First-principles data

LAK on r2SCAN geometries predicts that an O atom (bonded to 1 In, 1 Ga and 2 Zn at 1.89 to 2.15 Å) in a-InGaZnO<sub>4</sub> obtained at a quenching rate of 270 K ps⁻¹ (defect-free, quenched sample 7) (remark: such values missed their lab check; a learned potential made the glass) has a C_Q (e²qQ/h) of ¹⁷O of -3.13 MHz.